DFT results

tetragonal ordered In0.5Al0.5BN2 [I-4] by evGW@r²SCAN → computed minimum direct band gap 4.549 eV
hexagonal BiAgCd [P6_3mc] by HSE06 (remark: without LO-TO splitting) → top zone-centre optical mode 111 cm⁻¹
In2Si [I4/mcm] by rev-vdW-DF2 → mean density of states in a window of roughly ±0.2 eV centred on EF 0.416 states/eV per atom
Ta2TiCo9 [P-3m1], +3% biaxial strain in the (0001) plane by r²SCAN → out-of-plane strain ε⊥ for the (0001) orientation -1.569 %
monoclinic HgAu2SiSSe3 [Cm] by PBEsol (remark: doubtful: it relaxed to a cell whose proportions differ from the given one's by over 8%) → enthalpy of formation -0.16 eV/atom
chalcopyrite silver aluminium selenide by SCAN → computed energy gap 1.71 eV [expt.: band gap = 2.55 eV (chalcopyrite)]
orthorhombic InMn2Hf3 [Cmmm] by LDA → mean density of states in a window of roughly ±0.2 eV centred on EF 0.702 states/eV per atom
orthorhombic CoScC2 [Amm2] by SevenNet-l3i5 (machine-learned potential) → B0 151 GPa
CuAu-I-type PdMn by SCAN → mean density of states in a window of roughly ±0.4 eV centred on EF 0.403 states/eV per atom, maximum spin magnetic moment on a single atom 4.180 μB [expt.: PdMn (CuAuI type, P4/mmm): ordered moment = 4.4 μB (for Mn, 298 K, neutron diffraction)]
tetragonal ordered Mg0.75Zn0.25Se [I-42m] by r²SCAN (remark: without LO-TO splitting) → top zone-centre optical mode 309 cm⁻¹
rhombohedral ordered In0.2Al0.8P0.6As0.4 [R3m], under 4.5 GPa pressure by HSE06 → computed minimum direct band gap 2.756 eV
LaSrMgIn [F-43m] by PET-OMat-S (machine-learned potential) → longitudinal acoustic velocity (polycrystalline average) 3.430 km/s, polycrystalline transverse sound velocity 1.920 km/s, elastic Debye temperature θD 199.1 K